Compound & Space group & Functional & Electron band mass [m_e] \\
\hline
Cd5S2Se2Te & Imm2 & LDA & 0.05 \\